DFT results

[optB88-vdW//rev-vdW-DF2] SiH3* on Si-precovered Ru(0001), 11.8 Si nm⁻², slab area 1.02 × 10⁻¹⁴ cm² per cell (remark: the same calculation in rev-vdW-DF2 missed its lab check on clean surfaces; the surface itself rearranges; the layer rearranges into a lower form than its reference): formation energy relative to SiH4(g) and H2(g) = -0.97 eV, shift in adsorption energy vs. the clean surface (positive if weaker) = 1.40 eV